With r²SCAN, we obtain for rhombohedral Ag3 Al2 F9 (R-3c, No. 167) a hole mass (in the ab plane) of 12 m_e.

With r²SCAN+rVV10 shifted to the HSE06 gap, we obtain for monoclinic C$_{11}$H$_{9}$F$_{2}$N$_{3}$O$_{2}$ (P2$_{1}$, No. 4) a refractive index at long wavelengths of 1.70, an electronic permittivity of 2.91, a refractive index at 589 nm of 1.74, a birefringence at long wavelengths of 0.019, a birefringence at 589 nm of 0.019 and a Abbe number of 30.

Calculations on Cs3TeF8 (I-42m) with r²SCAN shifted to the HSE06 gap yield a refractive index at 589 nm (across c) of 1.50 and a refractive index at 589 nm (along c) of 1.44.

With r²SCAN shifted to the HSE06 gap, we obtain for triclinic Bi1 F5 Pb1 (P1, No. 1) an onset of direct absorption at 1 per μm of 5.97 eV, a theoretical onset above band gap of 0.23 eV, an onset of direct absorption at 10 per μm of 6.39 eV, a direct absorption at 589 nm of 0.00 per μm and an efficiency of an ideal solar cell 0.5 μm thick by direct absorption of 0.0 %.

With r²SCAN, we obtain for cubic Ag1 Cu4 Nd1 (F-43m, No. 216) a mean Bader basin volume (Nd) of 17.7 Å³, a mean Bader basin volume (Cu) of 13.9 Å³ and a mean Bader basin volume (Ag) of 19.2 Å³.

With r²SCAN+rVV10, we obtain for triclinic C$_{6}$H$_{13}$Cl$_{2}$CoN$_{5}$O$_{4}$ (P-1, No. 2) a field gradient Vzz (Co) of 10.1 ×10²¹ V/m², a field gradient's asymmetry (Co) of 0.70, a quadrupole coupling size (Co) of 103 MHz and a highest NQR line (Co) of 20.8 MHz.

With r²SCAN+rVV10, we obtain for monoclinic Cu2 Mn1 S1 Sn1 Te3 (Cm, No. 8) an energy above hull of 84 meV/atom, a cohesive energy of 3.54 eV/atom, a density of 5.62 g/cm³ and a formation energy with spin-orbit coupling of -0.312 eV/atom.

Calculations on orthorhombic Al1 Ti4 Zn3 (Pmmm, No. 47) with r²SCAN yield an energy of formation of -0.31 eV per atom.

With r²SCAN, we obtain for Zr10GeBi6 (P-31m) a resistivity times mean free path along worst axis of 40.3 ×10⁻¹⁶ Ω m².

With r²SCAN+rVV10, we obtain for Rb2Pb2Te2S (C2/m) a distance to the next valence band of 0.81 eV.

With r²SCAN+U, we obtain for rhombohedral Ba1 Mn1 Mo2 O8 (R-3, No. 148) an elastic constant (C11) of 93.3 GPa, an elastic constant (C12) of 36.6 GPa, an elastic constant (C13) of 34.1 GPa, an elastic constant (C33) of 54.7 GPa, an elastic constant (C44) of 30.9 GPa and an elastic constant (C14) of 14.8 GPa.

Experimentally, ZnSe (F-43m) has a band gap of 2.82 eV. Calculations on NaCl-type ZnSe with HSE06 yield a theoretical band gap of 0.00 eV.